1. aluminum- and fluorine-doped tetragonal Hf0.5Zr0.5O2 (space group P42/nmc) with Al on 12.5% of the cation sites and F on 6.25% of the anion sites, σ = 0, single SQS configuration, Hf14Zr14Al4O60F4: DFT-PBEsol (remark: the same calculation in r2SCAN+rVV10 missed its lab check; a more distorted form of the stress-free polar phase is lower; the tetragonal cell is distorted, and is tetragonal only on average) energy difference from the polar Pca2_1 phase, E − E(Pca2_1) -20.8 meV per formula unit
2. bare tungsten(110), reaction MoOCl4 → MoOCl3* + Cl* at a full inhibitor layer of trimethoxy(propyl)silane (bound by Si(nPr)(OMe)3 → SiC5H13O2* + CH2O* + ½ H2; 2.0 per nm²), less one molecule per cell,, simulation cell cross-section 1.48 nm²: rev-vdW-DF2//r²SCAN+rVV10 (remark: not checked against measurements; other bonds change too; the reference layer relaxed to a lower form) energy change of reaction from isolated reactants to adsorbed products -6.30 eV
3. NiSi2, B step (close-packed, with a triangular microfacet) on the (111) surface, fluorite structure, unreconstructed, terrace ending in a whole Si-Ni-Si layer, one layer high, from the vicinal (331) surface with terraces 7.7 Å wide, second lowest-energy edge termination in PBEsol at midway chemical potentials, whose least coordinated atom is Ni with 4 neighbours, with 1 fewer Si atom per period than the crystal and its terraces would have: RPBE on rescaled PBEsol geometries (remark: such dipoles came out smaller than the few measured ones) dipole moment per step-edge period μ_step (positive for a work function decrease) -0.032 D
4. non-crystalline Al2O3, reaction Al-O + H2S → Al-SH + H-O of one molecule with one Al-O bond, for cleavage of one 1.77 Å bond selected for a low transition-state energy, where the attacked Al has 4 O neighbors and the departing O has 3 Al neighbors, with angles of 91° and 138° to the bond at that O: r²SCAN+rVV10 (remark: this method missed its lab check on reaction energies; a learned potential made the glass; other bonds change too; the search is unsure in glasses with a metal; the attacked bond doesn't fully break) overall reaction energy from the free gas molecule and guest-free glass to the product (negative if downhill) 0.42 eV
5. gas-phase dissociative ionization e⁻ + AlMe2(CF3) → AlMe2⁺ + CF3 + 2 e⁻: PBE0-D3(BJ)//ωB97X-D3(BJ) (remark: not checked against measurements) reaction threshold energy from thermochemistry at 0 K 9.51 eV
6. gas-phase dissociative ionization e⁻ + AlH3(SMe2) → AlH3 + Me2S⁺ + 2 e⁻: PBE0-D3(BJ)//ωB97X-D3(BJ) (remark: not checked against measurements) reaction threshold energy from thermochemistry at 0 K 9.41 eV
7. amorphous InGaZnO4 with a low mass density of 4.75 g cm⁻³, O atom (bonded to 1 In, 1 Ga and 2 Zn at 1.90 to 2.17 Å), defect-free, melt-quenched sample 1: HSE06 on r²SCAN geometries (remark: such values missed their lab check; a learned potential made the glass) ¹⁷O QCC (C_Q) 2.32 MHz
8. dissociation of aqueous [MoOF3(OH)(H2O)] into H⁺ and [MoO2F3(H2O)]⁻: ωB97M-V/SMD//B3LYP-D4 with no outer waters and a literature proton hydration energy (remark: this method missed its lab check; the method's mean absolute error on like measurements is 4.1 log units) acid dissociation constant (pKa) at 25 °C -9.0, ΔG°_rxn(25 °C) -51.6 kJ/mol